DFT results

an As dangling bond (backed by one Al, one Ga and one In) with added F near the interface of Al2O3 on As-terminated In0.5Ga0.5As(001), 0.8 Å into the In0.5Ga0.5As from interface 2, the lower As-terminated (001) face of In0.5Ga0.5As against Al2O3 | TASK (remark: one site in one model; one charge is only metastable; a lower structure may be missing; the passivant doesn't stay bonded at the defect; the defect moves or rebonds away from this site; a nearby site is lower; a lower state of another sort isn't counted; the same calculation in HSE06 missed its lab check) | thermodynamic charge transition level ε(0/-1) referenced to the In₀.₅Ga₀.₅As valence band maximum: -1.42 eV